[r²SCAN+rVV10] polar orthorhombic (Pca21) HfO2 with Y on 6.25% of the cation sites and Mo on 3.12% of the cation sites, stress-free, one quasi-random Hf29Y2MoO64 cell: mean Bader charge of Y = 2.25 e, mean Bader charge of Hf = 2.73 e, mean Bader charge of Mo = 2.85 e, mean Bader charge of O = -1.35 e